Q: What does r2SCAN give for a (11-20)-oriented rhombohedral Co9Mg2Ho surface (R-3m, no. 166)?
A: The surface energy γ is 1.92 J/m².

Q: What does r2SCAN give for the (131) surface of LiLa4AlO8 (Cmmm)?
A: The surface energy γ is 0.91 J/m².